Calculated properties

According to HSE, sodium aluminum molybdate (NaAlMo2O8) (C2/c) has a calculated least direct gap of 5.43 eV. In the lab, it shows an optical gap of 4.5 eV (monoclinic, ceramic, diffuse reflectance).

According to r²SCAN, CaGe4O9 (C2) has a shear modulus of 55 GPa and a Young's modulus of 145 GPa.